Calculated properties

We ran r²SCAN+rVV10 on CsCaYCl₆ (space group P312) and found that its CBM effective mass is 5.70 m0.
When Ba₂CuZnSb₂F₁₄ (space group C2/c) is calculated with r2SCAN meta-GGA, the V/N is 15 A^3/atom.
When CeNi₄Cd (space group F4̄3m) is calculated with r2SCAN meta-GGA, the real part ε_1 of the complex permittivity for 633 nm light is -3.0 and the imaginary dielectric function ε_2(633 nm) is 27.
When Ni₂Cu₅Zn₂ (space group Cm) is calculated with r2SCAN meta-GGA, the occupation n_3d per Ni atom is 9.0, the occupied Ni 3d band center relative to the Fermi level is -1.49 eV, the occupation n_3d per Cu atom is 9.8, the occupied Cu 3d band center relative to the Fermi level is -3.15 eV, the occupation n_3d per Zn atom is 10 and the occupied Zn 3d band center relative to the Fermi level is -7.56 eV.
We ran r2SCAN meta-GGA on LiBa₂TcN₄ (space group P2₁/m) and found that its effective hole mass m_h parallel to [101] is 3.2 m0, its hole effective mass along [010] is 3.6 m0 and its m*_h (8° off [101̄]) is 26 m0.
We ran r2SCAN meta-GGA on Ti₅B₂Se (space group I4/mcm) and found that its nearest-neighbour B–B distance is 1.89 Å, its distance between the nearest titanium and boron atoms is 2.33 Å and its distance between the nearest titanium and selenium atoms is 2.61 Å.
When Rb₂KNpF₆ (space group P2₁/c) is calculated with r²SCAN shifted to the HSE06 gap, the long-wavelength refractive index is 1.46, the electronic dielectric constant is 2.13, the 589 nm refractive index is 1.47, the birefringence in the long-wavelength limit is 0.026, the birefringence (λ = 589 nm) is 0.033 and the photon energy hν at the 1 per micron onset of direct absorption is 4.56 eV.
We ran r2SCAN meta-GGA on Ca₅Pd₂Bi (space group I4/mcm) and found that its ε_2 at 0.5 eV excluding the intraband (Drude) term is 51, its ε_2 at 0.75 eV excluding the intraband (Drude) term is 35, its ε_2 at 1 eV excluding the intraband (Drude) term is 20, its ε_2 at 1.25 eV excluding the intraband (Drude) term is 13, its ε_2 at 1.5 eV excluding the intraband (Drude) term is 13 and its ε_2 at 2 eV excluding the intraband (Drude) term is 9.5.
When Fe4Ni7Cu (space group P-1) is calculated with r2SCAN meta-GGA, the Drude plasma frequency is 5.90 eV, the Fermi-surface rms average of v_F is 4.55 ×10⁵ m/s, the product of resistivity and mean free path is 10.1 ×10⁻¹⁶ Ω m², the minimum plasma energy ħω_p is 5.79 eV, the max. plasma freq. is 5.97 eV and the electrical resistivity times electron mean free path (ρ·λ) for transport along the best axis is 9.11 ×10⁻¹⁶ Ω m².
We ran r2SCAN meta-GGA on Ti₄Cu₃Zn₂ (space group C2/m) and found that its occupation n_3d per Ti atom is 3.1, its occupied Ti 3d band center relative to the Fermi level is -1.54 eV, its occupation n_3d per Cu atom is 9.7, its occupied Cu 3d band center relative to the Fermi level is -3.41 eV, its occupation n_3d per Zn atom is 9.9 and its occupied Zn 3d band center relative to the Fermi level is -7.25 eV.
We ran HSE06 hybrid DFT on Cs₂LiTbCl₆ (space group Fm3̄m) (remark: 4f levels left out) and found that its calculated smallest direct gap is 6.37 eV.
We ran r²SCAN+U on Tl-2234 (space group I4/mmm) and found that its distance between the nearest copper and oxygen atoms is 1.93 Å, its distance between the nearest thallium and oxygen atoms is 1.98 Å, its distance between the nearest calcium and oxygen atoms is 2.47 Å and its distance between the nearest barium and oxygen atoms is 2.72 Å.
We ran r2SCAN meta-GGA on BaRuZnGa₂ (space group P4/mmm) and found that its occupation n_5p per Ba atom is 5.9, its occupied Ba 5p band center relative to the Fermi level is -14.13 eV, its occupation n_4d per Ru atom is 7.7, its occupied Ru 4d band center relative to the Fermi level is -2.52 eV, its occupation n_3d per Zn atom is 10 and its occupied Zn 3d band center relative to the Fermi level is -7.17 eV.
When C₁₈H₁₈Cl₂O (space group P1̄) is calculated with r²SCAN+rVV10, the electron DOS effective mass is 3.8 m0, the effective density of states in the conduction band at 300 K is 1.9e+20 per cm³, the CB1–CB2 separation is 0.03 eV, the m_h is 29 m0, the hole DOS effective mass is 13 m0 and the effective DOS N_v (T = 300 K) is 1.2e+21 per cm³.
We ran r²SCAN+U on LiMoSiO4 (space group Cmcm) and found that its distance between the nearest silicon and oxygen atoms is 1.60 Å, its distance between the nearest lithium and oxygen atoms is 1.90 Å and its distance between the nearest molybdenum and oxygen atoms is 2.10 Å.
We ran HSE06 hybrid DFT on Nb₂F₁₃ (space group P1̄) and found that its calculated smallest direct gap is 3.06 eV.